First-principles data

When a free-standing (101) film of 7 cation layers cut from non-polar orthorhombic (Pbcn) ZrO2 (indexed on a 5.0 × 5.6 × 5.2 Å cell, bare) is calculated with r2SCAN+rVV10 (remark: not checked against measurements; the Pbcn crystal isn't quite a minimum), the in-plane surface stress τ in the direction of the 5.62 Å cell vector (positive in tension) is 3.33 N/m, the τ_⊥ (surface stress normal to the 5.62 Å cell edge, tension positive) is 4.44 N/m and the shear surface stress along the 5.62 Å cell edge (absolute value) is 0.90 N/m.